Crystal	Space group	System	Method	Remark	Result
SiH adsorbed on the Co/Si termination of CoSi2(110)	-	-	optB88-vdW//rev-vdW-DF2	the same calculation in rev-vdW-DF2 missed its lab check	formation energy (reference species: SiH4(g), H2(g)) -0.62 eV
acetylacetone (enol) adsorbed on fluorinated α-Al2O3(0001), with 5.1 terminal F and 5.1 bridging F per nm²	-	adsorbed as the whole molecule, 0.73 per square nanometre	r2SCAN+rVV10	a bond of the surface opens	shortest interfacial O-Al bond, adsorbate O to substrate Al 1.84 Å
GaAs	-	osmium on the gallium site, charge 0, spin 1/2, about C3v symmetry, nucleus: As with 1 Os at 2.40 Å and 3 Ga at 2.46 Å, 2.4 Å from the atom with the most spin	HSE06	sensitive to the k-mesh	⁷⁵As NQCC -60.7 MHz; ηQ 0.00; Voronoi spin population of the atom 0.086 electrons; Ns↑ − Ns↓ in the atom's PAW sphere 0.006 electrons; local p-channel spin population (PAW-sphere projection) 0.027 electrons; d contribution to the site's PAW-sphere spin magnetisation 0.001 electrons
Mo	Im-3m	substitutional-interstitial Si-H pair (Si on the Mo site), 108-site cell, d_pair = 4.75 Å, 1 host neighbor in common, CN(H–Mo) = 4	r2SCAN	not checked against measurements	binding energy of the complex (positive if association is favoured) 0.029 eV
HfSi2	Cmcm	C49, cell axes c < a < b, shear loading in the (100)[001] system with the other stress components held at zero	RPBE	past the first instability in r2SCAN	shear force per unit deformed area at 14% shear strain 13.3 GPa; shear force per unit deformed area at 17.5% shear strain 14.8 GPa; shear force per unit deformed area at 21% shear strain 15.6 GPa; shear force per unit deformed area at 24.5% shear strain 15.7 GPa; shear force per unit deformed area at 28% shear strain 15.2 GPa
β-Ga2O3	C2/m	calcium–lithium defect pair (Ca_Ga–Li_Ga), charge -2, spin 1/2, on the Ga site with 4 O at a mean 1.84 Å and the Ga site with 6 O at a mean 2.00 Å, about C1 symmetry, nucleus: Ga with 4 O at 1.78 to 1.89 Å, 3.01 Å from the atom with the most spin	PBEsol on HSE06 geometries	-	Voronoi spin population of the atom -0.001 electrons
HfO2(001) (monoclinic, hydroxylated, bridging OH at 7.6 nm⁻²)	-	F atom (bonded to Hf of the surface; F-surface Hf 1.97 Å) of reacted NF3 (split into NO (with O from the slab, on O) and 3 × F (on Hf)), adsorption density 0.95 nm⁻²	HSE06 ΔSCF on r2SCAN+rVV10 geometries	its lab check passed, but had no case like this; other products may be lower	binding energy Eb of the fluorine 1s level with respect to the vacuum level of the surface without adsorbates (calibrated to one measured line) 688.54 eV
H-terminated Si(100)-(2×1) (one H per dimer atom)	-	band of the C-C stretch of CH bonded to two C (mixed with the bend of CH bonded to two C; the 3rd highest in wavenumber of 4 such; one mode per cell) at the reacting site after the step Si-H* + SiPh(OMe)3 → Si-SiPh(OMe)2* + MeOH, slab model with a cell area of 1.2 nm²	rev-vdW-DF2	not checked against measurements; the product may have lower forms	infrared intensity per cell for polarization perpendicular to the surface 0.3 km/mol
2H-WS2	-	hydrogen interstitial defect, spin magnetic moments of 0 and 1 μB in charge states +1 and 0, respectively, metastable in charge state +1	r2SCAN	such energies were too low in their lab check	vertical photoionisation energy for electron release from charge state 0 0.98 eV; vertical PL energy, valence band hole captured by the defect at q = 0 0.11 eV
initially clean Cu(111) with 9.1 O atoms added per nm²	-	recoil ejection of O from the surface, single trajectory, topmost O bonded to 3 Cu atoms of the slab and given 6.88 eV of kinetic energy along the outward normal, 0.66 nm² supercell, T = 0 K	r2SCAN molecular dynamics	-	height of the O atom above its initial position at 6.1 fs 0.54 Å; height of the O atom above its initial position at 13.59 fs 1.06 Å; height of the O atom above its initial position at 24.32 fs 1.58 Å; height of the O atom above its initial position at 35.96 fs 2.02 Å; height of the O atom above its initial position at 53.2 fs 2.54 Å
NH2/NH-terminated β-Si3N4(0001) (6.0 NH2 nm⁻², 6.0 NH nm⁻²)	-	band of the rock of NH2 bonded to Si (mixed with the Si-N stretch of NH bonded to Hf and Si; the lower in wavenumber of 2 such; one mode per cell) at the reacting site after the step N-H* + HfCp(NMe2)3 → N-Hf(C5H5)(NMe2)2* + HNMe2, slab model with a cell area of 1.5 nm²	r2SCAN+rVV10	not checked against measurements; the product may have lower forms	infrared intensity per cell for polarization perpendicular to the surface 89 km/mol
In-Ga-Zn oxide (amorphous, 1:4:1 metal atomic ratio)	-	Ga atom (bonded to 4 O; 3.94 Å from the defect) at an O vacancy (charge 0; the missing O was bonded to 1 Ga and 2 Zn; nearest metals Zn at 1.5 Å, Ga at 1.7 Å, Zn at 1.9 Å, Ga at 3.2 Å and In at 3.6 Å)	r2SCAN	not checked against measurements; a learned potential made the glass; includes a lasting rearrangement of the glass; with the core hole its sign may differ	Ga 1s XPS binding energy shift (initial-state approximation) referenced to the mean of all Ga sites in the defect-free film 0.37 eV; initial-state Ga 1s core-level shift (CLS) from the same atom's binding energy in the pristine structure 0.12 eV
the reaction HCOOH* → HCO* + OH* on Rh(111) precovered with 1.9 (MeCp) per nm²	-	1.57 nm² cell	harmonic transition-state theory on RPBE//rev-vdW-DF2	any barrier to entering the layer is left out	decadic logarithm of the reactive sticking coefficient at 300 °C in the absence of blocking by the layer -11.0
Ni2Si	Pnma	B at a vacancy trap on the Si sublattice, B coordinated by 9 Ni, vacancy formation energy included, B from B2H6 releasing H2, removed Si referenced to elemental Si	RPBE on rescaled r2SCAN geometries	not checked against measurements	dissolution energy neglecting zero-point vibrations 1.37 eV; impurity solution energy after r2SCAN zero-point correction 1.01 eV
H interstitial at Si3N4/polar Al0.25Ga0.75N interfaces	-	2.0 Å into the amorphous Si3N4 from interface 2, the N face, (000-1), of Al0.25Ga0.75N against Si3N4, bonded to 1 N at charge +1, bonded to 1 N at charge -1	HSE06	one site in one model; a metastable level; includes a wider rearrangement of the stack; the defect moves or rebonds away from this site; the H stays a proton, with its electrons on the stack's own atoms; not converged with the cell's size; this method missed its lab check	ε(0/-1) − E_VBM, Al0.25Ga0.75N 1.34 eV; (0/-1) charge transition level below the CBM of Al0.25Ga0.75N 2.38 eV; 0/-1 trap level above the valence band edge of amorphous Si3N4 0.77 eV; E_CBM(a-Si3N4) − ε(0/-1) 3.68 eV
reaction MoH2Cp2* → MoH2(Cp)* + (Cp)* on Si-terminated tetragonal MoSi2(112) precovered with 19.4 Mo per nm²	-	periodic surface cell of 1.65 square nanometres	rev-vdW-DF2	this method missed its lab check on clean surfaces' barriers; an adsorbate's ring lies on the surface, and has nearly left its metal; an adsorbed state may be short-lived; the surface itself rearranges; DFT didn't follow the whole path	activation energy (Ea) relative to the adsorbed reactant state 0.44 eV
five-coordinate site of α-AlF3(01-12)	-	ligand transfer F* + SiBr4 → Br* + SiFBr3, which hands Br to a top Al atom (originally bonded to 5 F), in-plane supercell area: 1.92 nm2	r2SCAN+rVV10	not checked against measurements	energy of the lowest-energy bound state located relative to the separated reactants -1.25 eV
non-crystalline GeSe2	-	reaction Ge-Se + HCl → Ge-Cl + H-Se of one molecule with one Ge-Se bond, one bond selected for low ETS, r = 2.5 Å, CN(attacked Ge) = 3 Se, CN(leaving Se) = 2 Ge, θ(Ge–Se–Ge) = 93°	transition-state theory on r2SCAN+rVV10	not checked against measurements; a learned potential made the glass; no tunnelling or back reaction	log10(A/s⁻¹) at 25 °C (ZPE term included in A) 12.1; log10 rate coefficient (s⁻¹, molecule already at the bond, 400 °C) 6.5; log10 of the rate in s⁻¹, normalized per bond, at the equilibrium gas loading for 1 bar and 400 °C 3.5; log10(A/s⁻¹) at 400 °C (ZPE term included in A) 11.5; log10 rate coefficient (s⁻¹, molecule already at the bond, 900 °C) 8.5; log10 of the rate in s⁻¹, normalized per bond, at the equilibrium gas loading for 1 bar and 900 °C 4.5
Ga substituting for Al at the Σ9 (221)[1-10] symmetric tilt grain boundary in fcc Al	-	one Ga atom per 0.48 nm² of boundary, pulled along its normal at 0 K with the lateral lattice held, 80-site bicrystal 5.6 Å across at its narrowest with boundaries 14 Å apart, strain counted from the clean bicrystal's length	r2SCAN	a rearranged structure's, as it gave way in part first, so it may depend much on the loading steps	bond length of the Al–Al neighbors most stretched under load at peak stress 4.22 Å; radius of the largest empty sphere at the stress maximum, to the nearest atomic centre 2.4 Å; largest in-plane relative displacement of adjacent atoms at the maximum stress 0.6 Å
bare ZrN(100)	-	ordered monolayer of the phosphonic acid C12H27O3P (R-PO(OH)2 → RPO3H* + ½ H2, R = dodecyl), 3.18 molecules per nm², 1 per cell	BEEF-vdW on rev-vdW-DF2 geometries	not checked against measurements	SAM formation energy per molecule vs the unfunctionalized surface and gas-phase precursor (negative if exothermic) -4.36 eV; surface work function prior to functionalisation 2.71 eV
gaseous SiF3(dmp)	-	name: (3-dimethylaminopropyl)trifluorosilane	G0W0@ωB97X-D3(BJ)//ωB97X-D3(BJ)	-	vertical ionization energy from occupied level 7 (counted from the HOMO, degenerate levels as one) 13.7 eV; vertical ionization energy from occupied level 8 (counted from the HOMO, degenerate levels as one) 13.9 eV; vertical ionization energy from occupied level 9 (counted from the HOMO, degenerate levels as one) 14.0 eV; vertical ionization energy from occupied level 10 (counted from the HOMO, degenerate levels as one) 14.7 eV; vertical ionization energy from occupied level 11 (counted from the HOMO, degenerate levels as one) 15.0 eV; vertical ionization energy from occupied level 12 (counted from the HOMO, degenerate levels as one) 15.1 eV
VN	P-6m2	Cl migration by the interstitial mechanism, at rest Cl takes a site of N and pushes that atom out, at the highest saddle for diffusion along [001], Cl next to 2 N and 3 V, host N displaced off the lattice sites	r2SCAN	-	net Bader charge of chlorine -0.54 e; V_Bader(Cl) 11.5 Å^3
CuAl2	I4/mcm	substitutional-interstitial W-O pair (W on the Al site), θ-type cell of 96 sites, r = 3.90 Å, zero common host neighbours, 4 Al around O	r2SCAN	leaves out electrons at density maxima between the atoms	net Bader charge of tungsten -1.03 e; net Bader charge of oxygen -1.84 e
an O vacancy with added F near the interface of SiO2 on relaxed Si0.5Ge0.5(001)	-	0.0 Å into the amorphous SiO2 from interface 1	r2SCAN	one site in one model; not checked against measurements	Eb,F (positive if bound) w.r.t. interstitial F 8.8 Å into Si0.5Ge0.5 at EF = EV(Si0.5Ge0.5) 1.05 eV
reaction Ru(EtCp)(dmpd)* → Ru(CH3C(CH2)CHC(CH2)CH2)(EtCp)* + H* on Ru(10-15) precovered with 5.9 CO per nm²	-	1.69 nm² cell, dmpd: 2,4-dimethylpentadienyl	harmonic transition-state theory on r2SCAN+rVV10//rev-vdW-DF2	the same calculation in rev-vdW-DF2 missed its lab check on clean surfaces' barriers; may be too fast, as any rise to the separated fragments isn't counted	log10(k1/s⁻¹), forward step, T = 200 °C 6.8; log10(k1/s⁻¹), forward step, T = 300 °C 7.9; log10(k1/s⁻¹), forward step, T = 400 °C 8.7
MoF5* + Si* → MoF4* + SiF* on Mo3Si(110) (Si termination, precovered with 8.9 Si per nm²)	-	periodic surface cell of 1.35 square nanometres	harmonic transition-state theory on rev-vdW-DF2	this method missed its lab check on clean surfaces' barriers; only an estimate, as no saddle converged; may be too fast, as any rise to the separated fragments isn't counted	log10(kf/s⁻¹) at 200 °C, per site at unit coverages 9.8; log10(kf/s⁻¹) at 300 °C, per site at unit coverages 10.5; log10(kf/s⁻¹) at 400 °C, per site at unit coverages 10.9
amorphous In-Zn-O with In:Zn = 2:1	-	In atom (bonded to 5 O; to 6 O without the defect; 2.92 Å from the defect) at interstitial H (charge -1; as a hydroxyl; nearest metals Zn at 2.5 Å, In at 2.6 Å, In at 2.6 Å, Zn at 2.7 Å and In at 2.9 Å)	LAK on r2SCAN geometries	such values missed their lab check, which had only other elements; a learned potential made the glass; it may ionize in a larger cell; metals trap two of the electrons, and in HSE06 such forms are almost never as stable as charge +1; includes a lasting rearrangement of the glass	C_Q (e²qQ/h) of ¹¹⁵In 268 MHz
bare Au(111)	-	ordered monolayer of the phosphonic acid C10H6F17O3P (R-PO(OH)2 → RPO3* + H2, R = 1H,1H,2H,2H-perfluorodecyl), 3.43 molecules per nm², 1 per cell	optB88-vdW on rev-vdW-DF2 geometries	not checked against measurements; without the herringbone reconstruction	SAM formation energy per molecule vs the unfunctionalized surface and gas-phase precursor (negative if exothermic) -0.03 eV
Co substituting for Si at the (101) twin boundary in C54 TiSi2	-	1.24 solute atoms per nm², with a the shortest axis and c the longest	r2SCAN + Landauer transport	this method missed its lab check on pure metals' clean boundaries; what a magnetic solute adds depends strongly on the functional; the functionals differ on the solute's moment; may not be converged	specific resistance of the spin-up channel 2.28 fΩ m²; RA of the spin-down channel alone 2.53 fΩ m²
amorphous Ga-Zn-O with Ga:Zn = 1:2	-	O atom (bonded to 1 Ga and 3 Zn; 3.86 Å from the defect) at interstitial H (charge +1; as a hydroxyl; nearest metals Zn at 2.5 Å, Ga at 2.5 Å, Zn at 2.6 Å, Zn at 2.9 Å and Zn at 3.1 Å)	r2SCAN	such values missed their lab check; a learned potential made the glass	¹⁷O NMR quadrupolar coupling parameter C_Q -2.76 MHz; asymmetry parameter η of the electric field gradient tensor 0.30
otherwise adsorbate-free AlAs(110) surface	-	reaction C2H5* + H* → C2H6(g) (recombinative desorption) at two top atoms that face each other across a trough (Al-C2H5 and As-H), 1.36 nm² simulation cell	r2SCAN+rVV10	-	transition-state Bader charge of the reacting Al atom 2.12 e; transition-state Bader charge of the reacting As atom -1.73 e; transition-state Bader charge of the reacting H atom 0.15 e; transition-state Bader charge of the reacting C atom -0.67 e
an N vacancy with added H near the interface of Al2O3 on GaN(0001)	-	0.9 Å into the GaN from interface 2, the N face, (000-1), of GaN against Al2O3	HSE06	one site in one model; the passivant doesn't stay bonded at the defect	net spin moment of the cell at charge +4 0.00 μ_B; nearest-neighbour distance of the H atom (H–N), q = +4 1.024 Å; intrinsic atomic orbital (IAO) partial charge of H in charge state +4 0.30 e